Computed values

a single Na adatom on monolayer WS2 | GGA-PBEsol (remark: the same calculation in r2SCAN+rVV10 missed its lab check on barriers) | hopping diffusion barrier in the easiest direction: 0.064 eV
amorphous 4:2:3 indium-gallium-zinc oxide, O atom (neighbours Ga at 1.88 Å (which has 4 O), Zn at 1.97 Å (4 O), Zn at 2.08 Å (4 O), In at 2.18 Å (6 O)), quenched sample no. 5, free of defects, convolved with a 1 eV broadening function, energies calibrated on the observed peak of ZnO | LAK with a full core hole on r2SCAN geometries (remark: such values missed their lab check; a learned potential made the glass) | onset of the O K-edge absorption (where the cross-section reaches 0.25 Mb): 532.48 eV | centroid of the O K-edge absorption (over 528 to 548 eV): 538.51 eV | peak energy of the O K-edge absorption (1st of 3 peaks): 534.5 eV | peak energy of the O K-edge absorption (2nd of 3 peaks): 537.5 eV | peak energy of the O K-edge absorption (3rd of 3 peaks): 543.4 eV
a single Al adatom on Mg(0001) | transition-state theory on RPBE with r2SCAN+rVV10's prefactor (remark: the same calculation in r2SCAN+rVV10 missed its lab check on barriers; only a scale, as the barrier is under 3 kT) | rate per path of hopping in the easiest direction (25 °C): 1.7e+12 s⁻¹ | rate per path of hopping in the easiest direction (100 °C): 1.8e+12 s⁻¹ | rate per path of hopping in the easiest direction (250 °C): 2e+12 s⁻¹ | rate per path of hopping in the easiest direction (400 °C): 2e+12 s⁻¹
isolated Ir adatom at the B-type step (triangular microfacet) on Zr(0001) | GGA-PBEsol | distance to the nearest Zr atom (at the step's foot): 2.50 Å | magnitude of its Hirshfeld spin moment (at the step's foot): 0.00 μB
thermal ALD of NiAl on Al/Ni-terminated NiAl(110) from Ni(iPr-amd)2, then Al(CH3)2Cl, then H2, doses: 10 Pa for 2 s then 100 Pa for 10 s then 100 Pa for 10 s, with 5 s purges, iPr-amd: N,N'-diisopropylacetamidinate | a mean-field microkinetic model on r2SCAN+rVV10//rev-vdW-DF2 (worse than guessing on published processes) (remark: this model missed its lab check; the precursor already loosens a ligand as it lands; the model has no sink for the precursor's carbon, so any that stays limits growth; growth, off the film's composition, with solid C favoured; the co-reactant alone keeps depositing its own metal) | net Al growth per cycle (400 °C): 14 atoms/nm² | net Ni growth per cycle (400 °C): 2.4 atoms/nm²
the gas-phase addition MoO2Br2 + H2S → MoO(OH)(SH)Br2 | ωB97M-V//ωB97X-D3(BJ) | Eckart tunneling factor at the highest transition state (100 °C): 6.5 | Eckart tunneling factor at the highest transition state (200 °C): 2.9 | Eckart tunneling factor at the highest transition state (300 °C): 2 | Eckart tunneling factor at the highest transition state (400 °C): 1.6
amorphous In-Zn mixed oxide with a molar In-to-Zn ratio of 1:2, O atom (bonded to 2 In and 2 Zn; 4.00 Å from the defect) at interstitial H (charge -1; as H on metal; nearest metals Zn at 1.6 Å, In at 1.9 Å, Zn at 2.1 Å, Zn at 2.6 Å and Zn at 3.2 Å) | LAK on r2SCAN geometries (remark: such values missed their lab check; a learned potential made the glass; usually not the lowest form at this charge) | quadrupole coupling C_Q of ¹⁷O: 1.96 MHz
NiSi₂ (nickel disilicide) (space group Fm3̄m, #225), H bound to the Ni vacancy | r²SCAN (remark: not checked against measurements) | log10 of the vacancies per host atom needed to trap half of the H (100 °C): -11.1 | log10 of the vacancies per host atom needed to trap half of the H (400 °C): -6.6 | log10 of the vacancies per host atom needed to trap half of the H (800 °C): -4.3
reaction Rh(EtCp)(chd)* → Rh(chd)* + (EtCp)* on Rh(111) precovered with 7.6 O per nm², 1.57 nm² cell, chd: 1,3-cyclohexadiene | rev-vdW-DF2 (remark: this method missed its lab check on clean surfaces' barriers; the layer has a lower arrangement that the search missed; counts from the reactant's rearranged layer; the top may be too high, as its layer is in a higher form than the reactant's; the search may have missed a lower arrangement of the layer; any barrier to entering the layer is left out; DFT didn't follow the whole path) | energy of the transition state relative to the gas-phase reactant: 0.03 eV
TaC (tantalum(IV) carbide) (space group Fm3̄m, #225), interstitial osmium atom (Osᵢ) | r²SCAN | Bader charge of Os: 0.00 e | magnetic moment of Os: 0 μB | relaxation volume: 26.6 Å³ | shortest Os-C distance: 1.98 Å | shortest Os-Ta distance: 2.24 Å
theta-Al2O3 (space group C2/m), vacancy of O, on the O site with 3 Al neighbours at a mean 1.83 Å, net spin 1 μB at charge +1 and 0 μB at charge 0, in a metastable form at charge 0 | HSE (remark: one charge is never the lowest (negative U); such barriers missed their lab check, and real ones can be far lower) | classical capture barrier from the configuration-coordinate curves (electron capture at charge +1): 0.58 eV | Marcus capture barrier (electron capture at charge +1): 0.43 eV | classical capture barrier from the configuration-coordinate curves (hole capture at charge 0): 0.48 eV | Marcus capture barrier (hole capture at charge 0): 0.47 eV
perovskite KTaO3, (110) film at 0% biaxial strain, space group Pm-3m | DD-PBE0 on r2SCAN+rVV10 geometries (remark: not checked against measurements) | calculated band gap: 3.76 eV
reaction Ru(cymene)(tmm)* + O* → Ru(cyclo[C(CH(CH3)2)CHCHC(CH2)CHCH])(tmm)* + OH* on Ru(0001) precovered with 7.5 O per nm², 1.59 nm² cell, cymene: p-cymene, tmm: trimethylenemethane | harmonic transition-state theory on r2SCAN+rVV10//rev-vdW-DF2 (remark: the same calculation in rev-vdW-DF2 missed its lab check on clean surfaces' barriers; may be too fast, as any rise to the separated fragments isn't counted) | log10 of the forward rate constant in s⁻¹ (200 °C, per site at unit coverages): -2.9 | log10 of the forward rate constant in s⁻¹ (300 °C, per site at unit coverages): -0.4 | log10 of the forward rate constant in s⁻¹ (400 °C, per site at unit coverages): 1.4
slab model of the orthorhombic Pca21 HfO₂ (100) surface (free-standing, 6 cation layers), polar axis c, 1×2 cell, bare, doped with 1 N for O and 1 F for O per 51 Å² cell, dopants in the second cation layer | r2SCAN+rVV10 (remark: not checked against measurements; the doped film is only metastable) | solution energy (taking up HF and NH3 and giving off H2O): 1.927 eV per N | change on doping in the vacuum-level step (face near the dopants minus far face): -0.42 eV
β-Si3N4 (space group P63/m), interstitial Fe, neutral, 2 unpaired electrons, 1e20 defects/cm³, averaged over directions | PBEsol (partly with r2SCAN force constants) + T-matrix and Boltzmann transport (remark: the same calculation in r2SCAN missed its lab check; leaves out scattering by the defect's spin or reorientation; may not be converged in the phonon mesh; this method makes the pure crystal's conductivity far too high; rough, as an atom is too loosely held to be harmonic) | lattice thermal conductivity at 200 K: 134 W/(m K) | lattice thermal conductivity at 400 K: 73.7 W/(m K) | lattice thermal conductivity at 600 K: 50.2 W/(m K)
InP(110)-supported Re_3 cluster (bare support), lowest-energy isomer located, incl. any surface reaction | GGA-PBEsol (remark: the same calculation in r2SCAN+rVV10 missed its lab check; may include a change of the surface itself; an atom lies within the surface; it reacts with the surface, and a lower structure may well be missing) | binding energy per atom against isolated adatoms (positive if bound): 1.40 eV | energy per atom relative to the bulk metal: 1.76 eV | binding energy per atom against free atoms (positive if bound): 7.03 eV